Computed values

formula & system & method & remark & result \\
\hline
O vacancy near the interface of SiO$_2$ on the polar faces of Al$_{0.25}$Ga$_{0.75}$N & 2.6 Å into a-SiO$_2$ from interface 1, where SiO$_2$ meets the metal-polar (0001) face of Al$_{0.25}$Ga$_{0.75}$N, site with 2 bonds to Si & TASK & one site in one model; a metastable level in HSE06; the same calculation in HSE06 missed its lab check & ε(+2/+1) − E$_{VBM}$, Al$_{0.25}$Ga$_{0.75}$N 1.58 eV; ε(+1/0) − E$_{VBM}$, Al$_{0.25}$Ga$_{0.75}$N 0.59 eV \\
N dangling bond backed by two Si in which Se replaces the N, close to the interface of Si$_3$N$_4$ and the polar faces of Al$_{0.25}$Ga$_{0.75}$N & within amorphous Si$_3$N$_4$, 3.3 Å from interface 1 (Al$_{0.25}$Ga$_{0.75}$N (0001), metal face, against Si$_3$N$_4$) & TASK & one site in one model; includes a wider rearrangement of the stack; the same calculation in HSE06 missed its lab check & ε(0/-2) − E$_{VBM}$, Al$_{0.25}$Ga$_{0.75}$N 3.56 eV \\
Ga dangling bond (backed by three N) with added SH near the interface of Al2O3 on Al0.25Ga0.75N(0001) & 0.8 Å deep in Al$_{0.25}$Ga$_{0.75}$N, interface 1, Ga-face (0001) Al$_{0.25}$Ga$_{0.75}$N/Al$_2$O$_3$ & TASK & one site in one model; one charge is only metastable; the glass itself may hold the carrier; a lower structure may be missing; the passivant also bonds to other atoms; the passivant doesn't stay bonded at the defect; the defect moves or rebonds away from this site; a nearby site is lower; a lower state of another sort isn't counted; its depth differs with its charge; the same calculation in HSE06 missed its lab check & ε(+2/+1) − E$_{VBM}$, Al$_{0.25}$Ga$_{0.75}$N -0.01 eV \\